A film with its surfaces parallel to the (101) planes of PtTe (about 14 Å thick) was studied in DFT-HSE06 (remark: doubtful), where its EA equals 4.57 eV.
Within MACE-MPA-0 (machine-learned potential), hexagonal BaAuSn (space group P63/mmc, hexagonal) is found to have a Hill-averaged shear modulus GH of 16.47 GPa, a Hill-averaged Young's modulus of 42.39 GPa, a C11 of 66.71 GPa, a C12 of 34.59 GPa, a C13 of 21.80 GPa and a C33 of 33.78 GPa.
Within DFT-PBEsol, the Ti_La defect in T′-lanthanum cuprate (1 in 10) is found to have a DOS near EF (about ±0.4 eV) of 0.095 states/eV per atom.
Within DFT-HSE06, a (100) film of Pd5Ni7 (about 12 Å thick ({10-12} on the underlying hexagonal axes)) (remark: doubtful) is found to have a work function Φ of 4.36 eV.